Simulation summary

Within MACE-MPA-0 (machine-learned potential), Mn2RuPtAs2 (Pmn2_1, No. 31) is found to have a volume of 15.6 Å³/atom.